ordered Hf₀.₅Ti₁.₅Pd [P4mm], neutral Pd monovacancy (8-fold site), 24-atom cell, from the pure elements / rev-vdW-DF2 (remark: doubtful: it includes the strain energy of another functional's geometry) / energy of formation 2.5 eV
Sr₅Si₂Bi [I4/mcm], neutral Bi monovacancy, 32-atom cell, from the pure elements / DFT (LDA) (remark: doubtful: it includes the strain energy of another functional's geometry) / energy of formation 3.9 eV
ZnTeMoO₆ [P2₁2₁2], 2D slab, 1 layer / rVV10 / conduction band minimum below the vacuum level 5.1 eV
LaIr₂SnGe [P4/nmm], In replacing Ge, 1 in 8 / PET-OMat-S (machine-learned potential) / ΔE_sub 0.9 eV
ordered SrAg₂Sn₀.₅Ge₁.₅ [C222], Pb replacing Ag (site 1 of 3), 1 in 12 / DFT (r2SCAN) / a-axis length 6.299 angstrom / lattice parameter b 6.341 angstrom / unit cell dimension c 11.53 angstrom / mean distance between the dopant and its 4 nearest neighbours 2.819 angstrom / change in average atomic volume 2.034 %
ordered MoS₀.₅Se₀.₅Te [Cm] / rVV10 / theoretical minimum direct band gap 1.059 eV
TiRhCoSn(110) slab [F4̄3m], 4.4 Å film / DFT (PBEsol) (remark: not the ground state) / work function Φ 4.2 eV
FeCo2Pt, (100) film, about 7 Å thick, with Cu for the outermost Fe / hybrid DFT (HSE06) / mean density of states in a window of roughly ±0.2 eV centred on EF 0.232 states/eV per atom / spin polarisation in the vicinity of the Fermi level -16.48 % / largest local magnetic moment (spin contribution) 3.394 μ_B
PdSeICl [P1̄], 2D slab, 1 layer / HSEsol / theoretical minimum direct band gap 2.185 eV
ZnTiNb₂O₈ [P2] / DFT (PBEsol) / theoretical largest spacing between adjacent energy levels near the Fermi level 2.577 eV / theoretical energy separation between the highest filled and lowest empty states 2.577 eV
MgZr4InC2 [P-6m2], Sn substituting for In, 1 in 4 / DFT (r2SCAN) / a-axis length 3.349 angstrom / unit cell dimension c 15.44 angstrom / mean distance between the dopant and its 12 nearest neighbours 3.257 angstrom / change in average atomic volume -0.216 %
juangodoyite Na₂CuC₂O₆, Mg replacing Na, 1 in 8 / hybrid DFT (HSE06) / theoretical largest spacing between adjacent energy levels near the Fermi level 2.245 eV / theoretical energy separation between the highest filled and lowest empty states 0.112 eV / net magnetic moment of the simulation cell (spin only) 3 μ_B / largest local magnetic moment (spin contribution) 0.729 μ_B